Within RPBE//rev-vdW-DF2, CH3O adsorbed on Mo(110) precovered with 1.1 PhMe per nm² (surface cell area 1.75 nm²) (remark: the same calculation in rev-vdW-DF2 missed its lab check on clean surfaces; the clean surface's cell may differ in width) is found to have a shift in adsorption energy vs. the clean surface (positive if weaker) of 0.10 eV.

Within r2SCAN+rVV10//rev-vdW-DF2, atomic H adsorbed on Rh(211) precovered with 1.7 (EtCp) per nm² (1.78 nm² cell) (remark: the same calculation in rev-vdW-DF2 missed its lab check on clean surfaces; the slab's lower magnetic state isn't used; the clean surface's cell may differ in width) is found to have a shift in adsorption energy vs. the clean surface (positive if weaker) of 0.06 eV.

Within RPBE//rev-vdW-DF2, SiH₂Cl₂ adsorption on the Ru/Si-terminated CsCl-type RuSi(110) surface bearing 7.2 Cl per nm² (surface cell area 0.97 nm²) (remark: the same calculation in rev-vdW-DF2 missed its lab check on clean surfaces; the layer rearranges into a higher form than its reference, and a lower one may exist; an adsorbed state may be short-lived; it may split as it lands) is found to have a shift in adsorption energy vs. the clean surface (positive if weaker) of 1.79 eV.

Within r2SCAN+rVV10//rev-vdW-DF2, RuCl₂(CO)₃ on CO-precovered Ru(0001) (7.9 CO/nm²) (surface cell area 1.02 nm²) (remark: the same calculation in rev-vdW-DF2 missed its lab check on clean surfaces; an adsorbed state may be short-lived; it may split as it lands) is found to have a shift in adsorption energy vs. the clean surface (positive if weaker) of 2.17 eV.

Ru(C6H6)(chd) adsorbed on Al-terminated RuAl(100) precovered with 1.9 CH3CH(CH2)CH3 per nm² (1.61 nm² cell, chd: 1,3-cyclohexadiene) was studied in rev-vdW-DF2 (remark: this method missed its lab check on clean surfaces; it binds differently on the clean surface), where its shift in adsorption energy vs. the clean surface (positive if weaker) equals -0.15 eV.

SiH₂I adsorbed on the Si-terminated Mo₃Si(110) surface precovered with 8.9 Si atoms/nm² (surface cell area 1.35 nm²) was studied in rev-vdW-DF2 (remark: this method missed its lab check on clean surfaces; an adsorbed state may be short-lived; the clean surface was searched harder than the layer), where its shift in adsorption energy vs. the clean surface (positive if weaker) equals 0.27 eV.